DFT results

Task: estimate the TASK result for an O vacancy near the interface of Al2O3 on As-terminated In0.5Ga0.5As(001) (2.8 Å into the amorphous Al2O3 from interface 1, the upper As-terminated (001) face of In0.5Ga0.5As against Al2O3, at a site bonded to 3 Al) (remark: one site in one model; shallow levels aren't counted).
Answer: stable charge state across the In₀.₅Ga₀.₅As band gap 0.00 e